Simulation summary

Q: What does r²SCAN give for orthorhombic ScZr<sub>2</sub>N (Cmmm)?
A: The ρ is 5.48 g cm⁻³, the cohesive energy E<sub>c</sub> is 6.03 eV per atom and the electronic DOS g(E<sub>F</sub>) is 0.701 per eV per atom.

Task: estimate the r²SCAN result for trigonal CaIr<sub>2</sub>P<sub>2</sub> (P3<sub>2</sub>21).
Answer: ρ 9.06 g cm⁻³, decomposition energy (negative if stable) -28 meV atom⁻¹ and cohesive energy E<sub>c</sub> 5.65 eV per atom

Task: estimate the r²SCAN result for tetragonal Y<sub>2</sub>MnIr<sub>5</sub>B<sub>2</sub> (P4/mbm).
Answer: ρ 13.97 g cm⁻³, cohesive energy E<sub>c</sub> 6.70 eV per atom and electronic DOS g(E<sub>F</sub>) 0.39 per eV per atom

Task: estimate the r²SCAN result for Dy3YN4 (P63/mmc).
Answer: ρ 7.69 g cm⁻³ and decomposition energy (negative if stable) 105 meV atom⁻¹

Task: estimate the r²SCAN result for MnFe2Co3 (P4/mmm).
Answer: ρ 8.25 g cm⁻³, decomposition energy (negative if stable) 2 meV atom⁻¹, cohesive energy E<sub>c</sub> 4.68 eV per atom and electronic DOS g(E<sub>F</sub>) 0.15 per eV per atom

Task: estimate the r²SCAN result for orthorhombic TlAgS (Pnma).
Answer: ρ 7.84 g cm⁻³, decomposition energy (negative if stable) 12 meV atom⁻¹ and cohesive energy E<sub>c</sub> 2.92 eV per atom

Q: What does r²SCAN give for tetragonal LiBaAl<sub>3</sub>N<sub>4</sub> (I4<sub>1</sub>/a)?
A: The ρ is 4.30 g cm⁻³, the decomposition energy (negative if stable) is 32 meV atom⁻¹ and the cohesive energy E<sub>c</sub> is 5.02 eV per atom.

Task: estimate the r²SCAN result for V3AuC2 (P-3m1).
Answer: ρ 9.16 g cm⁻³, decomposition energy (negative if stable) 26 meV atom⁻¹, cohesive energy E<sub>c</sub> 5.95 eV per atom and electronic DOS g(E<sub>F</sub>) 0.52 per eV per atom

Q: What does r²SCAN give for orthorhombic Cs<sub>2</sub>AgTaTe<sub>4</sub> (Fddd)?
A: The ρ is 5.21 g cm⁻³, the decomposition energy (negative if stable) is -18 meV atom⁻¹ and the cohesive energy E<sub>c</sub> is 3.49 eV per atom.

Q: What does r²SCAN give for cubic LiMg<sub>3</sub>Cu<sub>4</sub>Sb<sub>4</sub> (P-43m)?
A: The ρ is 5.89 g cm⁻³, the decomposition energy (negative if stable) is -25 meV atom⁻¹, the cohesive energy E<sub>c</sub> is 3.07 eV per atom and the electronic DOS g(E<sub>F</sub>) is 0.15 per eV per atom.

Task: estimate the r2SCAN+rVV10 result for hexagonal CuHgZn<sub>14</sub> (P-6m2).
Answer: ρ 8.64 g cm⁻³, decomposition energy (negative if stable) 44 meV atom⁻¹, cohesive energy E<sub>c</sub> 1.76 eV per atom and electronic DOS g(E<sub>F</sub>) 0.17 per eV per atom

Task: estimate the SCAN result for tetragonal Ba<sub>3</sub>Lu<sub>2</sub>Ag<sub>2</sub>O<sub>5</sub>Te<sub>2</sub> (I4/mmm).
Answer: ρ 7.56 g cm⁻³